Q: What does DFT (r2SCAN) give for In_Si near the a-SiO2/a-InGaZnO4 interface (0.9 Å into the amorphous SiO2 from interface 2, at a site bonded to 4 O, Fermi level at the VBM of amorphous InGaZnO4, against tetragonal In and Si) (remark: one site in one model; includes a wider rearrangement of the stack; not checked against measurements)?
A: The formation energy, charge state 0 is 5.58 eV and the formation energy, charge state -1 is 5.68 eV.